Calculated properties

Within PET-OMat-S (machine-learned potential), a Cd-for-Ag substitution in tetragonal Ag1 Al2 Ni1 Ru1 [I4mm] (1 in every 5 substituted) is found to have a substitution energy of 0.0 eV.